[transition-state theory on PBE0-D3(BJ)] gas-phase reaction SnH3(nPr) → SnH4 + propene (remark: not checked against measurements): log10 of the first-order rate coefficient at the high-pressure limit, in s⁻¹, at 200 °C = -22.3, log10 of the first-order rate coefficient at the high-pressure limit, in s⁻¹, at 300 °C = -16.0, log10 of the first-order rate coefficient at the high-pressure limit, in s⁻¹, at 400 °C = -11.6
[transition-state theory on PBE0-D3(BJ)] the gas-phase reaction S(OtBu)2 → S(OH)(OtBu) + Me2C=CH2 (remark: not checked against measurements): log10 of the first-order rate coefficient at the high-pressure limit, in s⁻¹, at 200 °C = -7.6, log10 of the first-order rate coefficient at the high-pressure limit, in s⁻¹, at 300 °C = -3.8, log10 of the first-order rate coefficient at the high-pressure limit, in s⁻¹, at 400 °C = -1.1
[transition-state theory on r²SCAN-D4//PBE0-D3(BJ)] gas-phase reaction SbH2(NEt2) → SbH3 + EtN=CHMe (remark: not checked against measurements): log10 of the first-order rate coefficient at the high-pressure limit, in s⁻¹, at 200 °C = -13.3, log10 of the first-order rate coefficient at the high-pressure limit, in s⁻¹, at 300 °C = -8.7, log10 of the first-order rate coefficient at the high-pressure limit, in s⁻¹, at 400 °C = -5.3
[transition-state theory on PBE0-D3(BJ)] gas-phase reaction Mg(OiPr)2 → MgH(OiPr) + Me2CO (remark: not checked against measurements; the saddle lies below the separated products): log10 of the first-order rate coefficient at the high-pressure limit, in s⁻¹, at 200 °C = 0.8, log10 of the first-order rate coefficient at the high-pressure limit, in s⁻¹, at 300 °C = 3.0, log10 of the first-order rate coefficient at the high-pressure limit, in s⁻¹, at 400 °C = 4.7
[transition-state theory on PBE0-D3(BJ)] the gas-phase reaction AlCl2(OiPr) → AlCl2(OH) + propene (remark: not checked against measurements): log10 of the first-order rate coefficient at the high-pressure limit, in s⁻¹, at 200 °C = -13.0, log10 of the first-order rate coefficient at the high-pressure limit, in s⁻¹, at 300 °C = -8.3, log10 of the first-order rate coefficient at the high-pressure limit, in s⁻¹, at 400 °C = -4.9
[transition-state theory on PBE0-D3(BJ)] gas-phase reaction SeH(OtBu) → Se + tBuOH (remark: not checked against measurements; the products need a change of spin): log10 of the first-order rate coefficient at the high-pressure limit, in s⁻¹, at 200 °C = -4.9, log10 of the first-order rate coefficient at the high-pressure limit, in s⁻¹, at 300 °C = -1.8, log10 of the first-order rate coefficient at the high-pressure limit, in s⁻¹, at 400 °C = 0.5
[transition-state theory on CCSD(T)//PBE0-D3(BJ)] gas-phase reaction SiH3(iPr) → SiH4 + propene (remark: not checked against measurements): log10 of the first-order rate coefficient at the high-pressure limit, in s⁻¹, at 200 °C = -24.3, log10 of the first-order rate coefficient at the high-pressure limit, in s⁻¹, at 300 °C = -17.8, log10 of the first-order rate coefficient at the high-pressure limit, in s⁻¹, at 400 °C = -13.2
[transition-state theory on r²SCAN-D4//PBE0-D3(BJ)] gas-phase reaction Sr(OtBu)2 → Sr(OH)(OtBu) + Me2C=CH2 (remark: not checked against measurements): log10 of the first-order rate coefficient at the high-pressure limit, in s⁻¹, at 200 °C = -14.6, log10 of the first-order rate coefficient at the high-pressure limit, in s⁻¹, at 300 °C = -9.8, log10 of the first-order rate coefficient at the high-pressure limit, in s⁻¹, at 400 °C = -6.3